HSE gives ordered In0.2Al0.8As0.2P0.2Sb0.6 [P1] (P1 order with 60% unlike pairs) a mass density of 4.289 g/cc, an avg. NN distance rNN of 2.531 Å, a lattice parameter a of 7.307 Å, a lattice parameter b of 8.478 Å and a lattice parameter c of 9.498 Å.